Calculated properties

compound  system  theory  remark  result
O interstitial at the a-SiO<sub>2</sub>/a-InGaZnO<sub>4</sub> interface, structural model 2  1.1 Å deep in the a-SiO<sub>2</sub> layer measured from interface 2, with bonds to 1 In and 1 O when charged +1, and to 3 In when charged -2  TASK  one site in one model; a metastable level in HSE06; the glass itself may hold the carrier; includes a wider rearrangement of the stack; the defect moves or rebonds away from this site; not converged with the cell's size; the same calculation in HSE06 missed its lab check  defect level (-1/-2) above E<sub>V</sub> of a-InGaZnO<sub>4</sub> 0.02 eV
In on Hf's site near the interface of amorphous HfO2 on amorphous InGaZnO4  0.4 Å into the amorphous HfO2 from interface 1, at a site bonded to 6 O  r2SCAN  one site in one model; includes a wider rearrangement of the stack; involves a charge at which the stack's own anions bond to each other; not converged with the cell's size; the same calculation in HSE06 missed its lab check  defect level (+1/-1) above E<sub>V</sub> of a-InGaZnO<sub>4</sub> 0.70 eV
V_O + NH complex near the a-Al<sub>2</sub>O<sub>3</sub>/a-InGaZnO<sub>4</sub> interface  at a depth of 0.7 Å in amorphous InGaZnO<sub>4</sub> from interface 2  HISS  one site in one model; the passivant doesn't stay bonded at the defect; includes a wider rearrangement of the stack; an unsure charge correction; the same calculation in HSE06 missed its lab check  defect level (+6/+2) above E<sub>V</sub> of a-InGaZnO<sub>4</sub> 1.43 eV